DFT results

A Ga atom (neighbours O at 1.82, 1.86 and 1.88 Å; nearest metal In at 2.97 Å; 3.99 Å from the defect) with the most spin in its sphere at an O vacancy (charge +1; the missing O was bonded to 1 Ga and 2 Zn; nearest metals Ga at 1.8 Å, Zn at 1.9 Å, Zn at 2.2 Å, Zn at 3.2 Å and Zn at 3.5 Å) in amorphous InGaZnO4 of low density (5.53 g/cm³) was studied in LAK on r2SCAN geometries (remark: a learned potential made the glass; this form is never the stable one in HSE06), where its l = 0 component of the spin population in the atom's PAW augmentation sphere equals 0.087 electrons, its p-projected spin density integrated over the atomic PAW sphere equals 0.089 electrons and its atomic d spin population ρ<sub>d</sub> within the PAW radius equals 0.011 electrons.